First-principles data

* SrCa3Zn2 (P4mm): PET-MAD-S 1.6 (machine-learned potential) GH 17.05 GPa, VRH-averaged elastic modulus E 41.14 GPa, C11 47.95 GPa, C12 8.90 GPa, C13 14.07 GPa, C33 40.12 GPa
* Co2PtSi2 (P4/mbm), (100) surface, 16.5 Å film: r²SCAN (remark: doubtful: a missing or small moment may come from starting with too little spin, or none) electronic density of states near the Fermi level (within about 0.2 eV) 0.665 states/eV per atom
* orthorhombic MoSeTe (Pnnm): PET-MAD-S 1.6+D3(BJ) (machine-learned potential) GH 32.33 GPa, VRH-averaged elastic modulus E 77.16 GPa, Poisson's ratio νH in the Hill approximation 0.193
* tetragonal FHoS (P4/nmm), (100) surface, 3.7 Å thick layer: HSE06 VBM depth below vacuum 7.1 eV
* monoclinic Ge4SSe3 (P21/m), nanosheet, layer count 1: sX-LDA CBM depth below vacuum 3.5 eV
* ilmenite nickel titanium oxide (R-3), Ir_Ti, site fraction 1/8: GGA-PBEsol (remark: not the ground state) net spin magnetic moment per cell 15 Bohr magnetons, maximum site-projected spin moment 1.503 Bohr magnetons
* cubic Cu2OTi3 (P4132), (001) surface, 6.6 Å thick layer: r2SCAN+rVV10 surface energy σ 2.5 J m⁻²
* Cu2GeSeTe2 (Imm2): GGA-PBEsol formation energy per atom -0.1 eV atom⁻¹